DFT results

With rev-vdW-DF2, we obtain for Co 3-atom cluster on dimerized Si(100)-(2×1) carrying a single H on every dimer atom (lowest-energy isomer located, incl. any surface reaction) (remark: the same calculation in r2SCAN+rVV10 missed its lab check; an atom lies within the surface; it reacts with the surface, and a lower structure may well be missing) an E_b/n relative to isolated adatoms (positive = attractive) of 0.19 eV, a formation energy per metal atom (reference: bulk metal) of 1.08 eV and a cluster binding energy per atom with respect to atoms in vacuum (> 0 if bound) of 4.10 eV. Calculations on a 4-atom W cluster on TiN(111), with a full layer of F in the places of the next N (lowest form found, unreacted with the surface) with DFT-PBEsol (remark: the same calculation in r2SCAN+rVV10 missed its lab check; a larger cell may hold a lower, longer shape; rests on an intact structure that is metastable against reacting with the surface; a lower structure may have been missed; an idealized termination) yield an E_b/n relative to isolated adatoms (positive = attractive) of 4.45 eV, a detachment energy of one atom to an isolated adatom of 6.24 eV, a formation energy per metal atom (reference: bulk metal) of 4.62 eV, a cluster binding energy per atom with respect to atoms in vacuum (> 0 if bound) of 4.52 eV and a fragmentation energy into adsorbed clusters of 2 and 2 atoms of 6.85 eV. With r2SCAN+rVV10, we obtain for ruthenium cluster (n = 6) on a monolayer WSe2 support (lowest-energy isomer identified, without surface reaction) (remark: this method missed its lab check; its magnetic state differs between methods) an E_b/n relative to isolated adatoms (positive = attractive) of 1.63 eV, a detachment energy of one atom to an isolated adatom of 2.58 eV, a formation energy per metal atom (reference: bulk metal) of 2.87 eV, a cluster binding energy per atom with respect to atoms in vacuum (> 0 if bound) of 3.80 eV and a fragmentation energy into adsorbed clusters of 3 and 3 atoms of 4.78 eV. With DFT-PBEsol, we obtain for bismuth cluster (n = 5) on a monolayer MoS2 support (lowest-energy isomer identified, without surface reaction) (remark: the same calculation in r2SCAN+rVV10 missed its lab check) an E_b/n relative to isolated adatoms (positive = attractive) of 2.02 eV, a detachment energy of one atom to an isolated adatom of 1.49 eV, a cluster binding energy per atom with respect to atoms in vacuum (> 0 if bound) of 2.36 eV and a fragmentation energy into adsorbed clusters of 3 and 2 atoms of 2.41 eV. Calculations on an adsorbed Rh 6-mer on O-modified Ru(0001) (2×2 adlayer, θ = 1/4, hcp threefold sites) (lowest-energy isomer identified, without surface reaction) with DFT-PBEsol (remark: the same calculation in r2SCAN+rVV10 missed its lab check; a larger cell may hold a lower, longer shape; rests on an intact structure that is metastable against reacting with the surface) yield an E_b/n relative to isolated adatoms (positive = attractive) of 0.78 eV, a detachment energy of one atom to an isolated adatom of 1.20 eV, a formation energy per metal atom (reference: bulk metal) of 1.03 eV, a cluster binding energy per atom with respect to atoms in vacuum (> 0 if bound) of 5.65 eV, a fragmentation energy into adsorbed clusters of 4 and 2 atoms of 1.68 eV and a fragmentation energy into adsorbed clusters of 3 and 3 atoms of 1.48 eV. With DFT-PBEsol, we obtain for Ni_4/hydroxylated α-Al2O3(0001) with 15.3 μ-OH per nm² (lowest-energy isomer identified, without surface reaction) (remark: the same calculation in r2SCAN+rVV10 missed its lab check; may include a change of the surface itself; a cluster changed between flat and heaped in this method; the flat form isn't level) an E_b/n relative to isolated adatoms (positive = attractive) of 1.54 eV, a detachment energy of one atom to an isolated adatom of 2.43 eV, a formation energy per metal atom (reference: bulk metal) of 2.43 eV, a cluster binding energy per atom with respect to atoms in vacuum (> 0 if bound) of 3.03 eV and a fragmentation energy into adsorbed clusters of 2 and 2 atoms of 2.51 eV. With DFT-PBEsol, we obtain for Ag_5 adsorbed on pristine β-Si3N4(0001) (lowest-energy isomer identified, without surface reaction) (remark: the same calculation in r2SCAN+rVV10 missed its lab check; the surface is metastable, as it has a lower form; the flat form isn't level) an E_b/n relative to isolated adatoms (positive = attractive) of 0.28 eV, a detachment energy of one atom to an isolated adatom of 0.54 eV, a formation energy per metal atom (reference: bulk metal) of 0.38 eV, a cluster binding energy per atom with respect to atoms in vacuum (> 0 if bound) of 2.71 eV and a fragmentation energy into adsorbed clusters of 3 and 2 atoms of 0.63 eV. With DFT-PBEsol, we obtain for 2-atom Ag nucleus on a Cu(111) substrate (lowest-energy isomer identified, without surface reaction) (remark: the same calculation in r2SCAN+rVV10 missed its lab check) an E_b/n relative to isolated adatoms (positive = attractive) of 0.06 eV, a detachment energy of one atom to an isolated adatom of 0.12 eV, a formation energy per metal atom (reference: bulk metal) of 0.40 eV and a cluster binding energy per atom with respect to atoms in vacuum (> 0 if bound) of 2.69 eV. With DFT-PBEsol, we obtain for a cluster of 2 tungsten atoms on an octahedrally coordinated (1T) SnS2 monolayer (lowest-energy isomer located, incl. any surface reaction) (remark: the same calculation in r2SCAN+rVV10 missed its lab check; it reacts with the surface, and a lower structure may well be missing) an E_b/n relative to isolated adatoms (positive = attractive) of 0.53 eV, a formation energy per metal atom (reference: bulk metal) of 1.04 eV and a cluster binding energy per atom with respect to atoms in vacuum (> 0 if bound) of 8.10 eV. Calculations on Pt_5 cluster on the clean m-HfO2(-111) surface (lowest-energy isomer identified, without surface reaction) with r2SCAN+rVV10 (remark: this method missed its lab check; rests on an intact structure that is metastable against reacting with the surface) yield an E_b/n relative to isolated adatoms (positive = attractive) of 1.37 eV and a detachment energy of one atom to an isolated adatom of 1.56 eV. Calculations on a 2-atom Rh cluster on bare Si0.5Ge0.5(100), with buckled dimers (p(2×2)) (lowest form found, including any reaction with the surface) with rev-vdW-DF2 (remark: the same calculation in r2SCAN+rVV10 missed its lab check; an atom lies within the surface; includes the cost of raising sunken adatoms to the surface; it reacts with the surface, and a lower structure may well be missing) yield an E_b/n relative to isolated adatoms (positive = attractive) of 0.15 eV. With r2SCAN+rVV10, we obtain for a 6-atom Pt cluster on bare WC(0001), ending in W (lowest form found, unreacted with the surface) (remark: this method missed its lab check; a larger cell may hold a lower, longer shape) an E_b/n relative to isolated adatoms (positive = attractive) of 0.15 eV, a detachment energy of one atom to an isolated adatom of 0.28 eV, a formation energy per metal atom (reference: bulk metal) of -0.74 eV, a cluster binding energy per atom with respect to atoms in vacuum (> 0 if bound) of 6.85 eV, a fragmentation energy into adsorbed clusters of 4 and 2 atoms of 0.41 eV and a fragmentation energy into adsorbed clusters of 3 and 3 atoms of 0.40 eV.